Simulation summary

BaCa3Pd (P63/mmc) by vdW-DF2 (remark: doubtful) -> density of states within about 0.2 eV of the Fermi energy 0.866 states/eV per atom
orthorhombic Ba₄Zn₃Ge (No. 25), Sn_Ge defect, 1 of 4 replaced by LDA -> density of states within about 0.4 eV of the Fermi energy 0.863 states/eV per atom
Ba3Sr3S2Te2Se2 (P2/m) by r²SCAN -> bulk modulus K 39 GPa
tetragonal Ta₃Te₂ (No. 139), isolated sheet, 2-layer stack by rVV10 -> density of states within about 0.2 eV of the Fermi energy 0.494 states/eV per atom